DFT results

(20$\bar{1}$) GeSiH$_{3}$ surface in C2/m; r2SCAN+rVV10; surface energy: 0.10 J/m2
phosphorus trifluoride (PF$_{3}$) in P6$_{3}$mc, (21$\bar{3}$0) slab; r2SCAN+rVV10; surface energy: 0.04 J/m2
(201) CaCu$_{2}$Ga surface in Pnma; DFT-r2SCAN; surface energy: 1.04 J/m2
Rb2Mo2O7 in P-3m1, (10-11) surface; DFT-r2SCAN (remark: perhaps lowered by a distortion); surface energy: 0.19 J/m2
(101) ZnSb$_{2}$ surface in P4$_{3}$2$_{1}$2; r2SCAN+rVV10 (remark: perhaps lowered by a distortion); surface energy: 0.57 J/m2
(21$\bar{3}$0) Li$_{2}$CoSi$_{3}$ surface in P6$_{3}$/mmc, spin polarisation off; DFT-r2SCAN; surface energy: 1.11 J/m2
Cs$_{3}$(P$_{2}$O$_{2}$F$_{10}$)(PF$_{6}$) in P$\bar{1}$, (001) slab; r2SCAN+rVV10; surface energy: 0.14 J/m2
(001) Zr$_{5}$N$_{4}$ surface in Cmmm; DFT-r2SCAN; surface energy: 1.56 J/m2
(0001) LiGa$_{3}$SnP$_{4}$ surface in P3m1; r2SCAN+rVV10 (remark: may be polar); surface energy: 0.59 J/m2
(11$\bar{2}$1) Al$_{6}$TeO$_{12}$ surface in P$\bar{3}$1c; DFT-r2SCAN; surface energy: 1.82 J/m2
(112) K$_{2}$Au$_{3}$ surface in Immm; DFT-PBEsol; surface energy: 0.41 J/m2
(100) SnONH surface in C2/m; r2SCAN+rVV10; surface energy: 0.29 J/m2
(101) PtPHS surface in Pc; DFT-r2SCAN (remark: may be polar); surface energy: 0.73 J/m2
TlAuS in P42/nmc, (110) surface; DFT-r2SCAN; surface energy: 0.20 J/m2
Rh3Sn2Ge in P-62m, (11-21) surface; DFT-r2SCAN; surface energy: 1.43 J/m2
(011) In$_{2}$GeTe$_{3}$ surface in Imm2; DFT-r2SCAN; surface energy: 0.21 J/m2
(01$\bar{1}$5) SiS$_{2}$F$_{12}$ surface in R$\bar{3}$; r2SCAN+rVV10; surface energy: 0.17 J/m2
Zr7NbW in R3, (10-10) surface; DFT-r2SCAN; surface energy: 1.78 J/m2
(201) BaSi(PO$_{4}$)$_{2}$ surface in C2/m; DFT-r2SCAN; surface energy: 0.82 J/m2
(11$\bar{1}$) monoclinic iron(III) niobate surface in P2/c; r2SCAN+U; surface energy: 0.97 J/m2
(130) RbBa$_{3}$O$_{2}$ surface in Cmcm; DFT-r2SCAN; surface energy: 0.13 J/m2
(101) Cu$_{2}$MgGeTe$_{4}$ surface in I$\bar{4}$2m; r2SCAN+rVV10; surface energy: 0.54 J/m2
(10$\bar{1}$3) Hf$_{4}$GeN$_{3}$ surface in P6$_{3}$/mmc; r2SCAN+rVV10; surface energy: 2.23 J/m2
(111) HfSnO$_{4}$ surface in P2$_{1}$/c; DFT-r2SCAN; surface energy: 1.60 J/m2
(01$\bar{1}$2) La$_{3}$Ac$_{4}$Po$_{8}$ surface in R$\bar{3}$m; r2SCAN+rVV10; surface energy: 0.51 J/m2
SrRh2Sb2 in P4/nmm, (201) surface; DFT-r2SCAN; surface energy: 0.83 J/m2
(100) Be$_{2}$SiC$_{2}$ surface in P$\bar{4}$m2; DFT-r2SCAN; surface energy: 1.89 J/m2
(111) LaMnB$_{4}$ surface in Cmmm; DFT-r2SCAN; surface energy: 1.80 J/m2
(310) NaZn$_{9}$Ga$_{2}$ surface in I4$_{1}$/amd; DFT-r2SCAN; surface energy: 0.73 J/m2
LiTi3S4 in P-3m1, (10-11) surface; DFT-r2SCAN; surface energy: 0.80 J/m2
(11$\bar{2}$3) WH$_{2}$ surface in P6$_{3}$mc; DFT-r2SCAN; surface energy: 0.39 J/m2
(311) HgGa$_{2}$O$_{4}$ surface in Fd$\bar{3}$m; DFT-r2SCAN (remark: may be polar); surface energy: 1.10 J/m2